Simulation summary

r²SCAN gives AuCoY2 [P4/mmm] a density of states at the Fermi energy of 0.50 per eV per atom.